Calculated properties

BeCd₃S₂Se₂ (space group P3m1), +1% (112̄0) biaxial strain, out-of-plane dimension fixed
functional: GLLB-SC
CBM effective mass: 0.17 m0

Tl6ClBr5 (space group C2/m)
functional: HSE06@PBE
computed smallest valence-to-conduction band gap at the same k-point: 2.488 eV

HfN₈Si₅ (space group I4̄)
functional: PET-MAD-S 1.6 (machine-learned potential)
volume: 10.5 Å³ per atom

RuTeTi (space group F4̄3m)
functional: MACE-MPA-0 (machine-learned potential)
Hill-averaged shear modulus GH: 50.42 GPa
Hill Young's modulus EH: 137.9 GPa
second-order elastic constant C11: 237.1 GPa
second-order elastic constant C12: 141.1 GPa
second-order elastic constant C44: 52.12 GPa
νH: 0.367

As₂GaIn₃P₂ (space group Amm2)
functional: HSE06@PBE
computed bandgap energy: 0.79 eV

F₄MgMn (space group Cmmm)
functional: GGA-PBEsol
remark: without LO-TO splitting
maximum zone-center phonon frequency (no LO-TO splitting): 490 1/cm

BeLa₂Sb₂Te (space group P6̄m2), P = 3 GPa
functional: GGA-PBE
CBM effective mass: 0.49 m0

α-Ti (space group P6₃/mmc), sheared by +1.8% between the [0001] and [11̄00] axes
functional: GGA-PBEsol
mean nearest-neighbour (NN) spacing: 2.817 angstrom
smallest first-neighbour distance of titanium: 2.817 angstrom
maximum distance from Ti to its first-shell neighbors: 2.901 angstrom

Hf₂S₇SeV₂ (space group P3m1)
functional: r²SCAN
remark: doubtful: it includes the strain energy of another functional's geometry
E_f: -1.34 eV atom⁻¹

CdFeSe2 (space group Cm)
functional: GGA-PBEsol
lattice parameter a: 7.013 angstrom
b: 4.104 angstrom
lattice parameter c: 7.102 angstrom
D_calc: 5.602 g/cm3
mean nearest-neighbour (NN) spacing: 2.446 angstrom
β (conventional cell): 108.9 °

2H-CGe
functional: r2SCAN+D3(BJ)
volume: 11.8 Å³ per atom

SnSi3Ge4 (space group Amm2), +1.2% biaxial strain in the (001) plane
functional: r²SCAN
lattice parameter a: 4.067 angstrom
b: 8.146 angstrom
lattice parameter c: 11.28 angstrom
D_calc: 4.386 g/cm3
mean nearest-neighbour (NN) spacing: 2.437 angstrom
smallest first-neighbour distance of germanium: 2.390 angstrom

Au
functional: GGA-PBE
second-order elastic constant C44: 30.02 GPa
νH: 0.433
polycrystalline P-wave velocity: 3.088 km/s
isotropic aggregate VS: 1.062 km/s
θD from the mean sound velocity: 137.6 K
expt.: C44 = 42.6 GPa (single crystal, 300 K), Poisson's ratio = 0.42 (fcc), longitudinal speed of sound = 3240 m/s, or 3.24 km/s (293 K, hard-drawn), transverse speed of sound = 1200 m/s (293 K, hard-drawn), Debye temperature = 165 K (fcc, 0 K, calorimetric)

TlPO3 (space group P-421c), +1% uniaxial strain along [001]
functional: PBE0@PBE
computed bandgap energy: 5.18 eV

CoMgO₂ (space group Cm)
functional: DFT-LDA
net spin moment: 0.00 μ_B/atom

matlockite-type BiIO, +1.6% equibiaxial strain in (001)
functional: PBE+D3(BJ)
lowest optical phonon frequency at Γ (imaginary shown as negative): 42.00 1/cm
average ε∞: 8.106
orientationally averaged refractive index in the long-wavelength limit: 2.847